{"formula": "amorphous In54Sn25Ga21 oxide", "xc": "r2SCAN+rVV10", "remark": "a learned potential made the glass", "ρ [g cm⁻³]": 6.543, "modulus of elasticity [GPa]": 119, "avg. CN of cations": 5.50, "average nearest-neighbor bond length [Å]": 2.092, "formation energy relative to the pure elements [eV per atom]": -1.83}